First-principles data

HgPbSTe (R3m) / PBEsol / formation energy -0.22 eV atom⁻¹
Ba2SrHf3O9 (Cmmm), N substituting for O (site 4 of 4), 1 in 18 / r2SCAN (remark: doubtful: it includes the strain energy of another functional's geometry) / energy of substitution 5.47 eV
Al (Fm-3m), (001) surface, 6.0 Å film / PBEsol / electron work function 4.40 eV; vs experiment: work function 4.41 eV (fcc, (001) face)
Ti7C2N5 (C2/m) / PET-OMat-S (machine-learned potential) / cell volume per atom 9.8 Å3/atom